Task: estimate the rev-vdW-DF2 result for OSiO adsorbed on Rh(211).
Answer: nearest surface Rh distance from adsorbate O 2.13 Å, nearest surface Rh distance from adsorbate Si 2.38 Å and max. O-Si bond length (adsorbate) 1.66 Å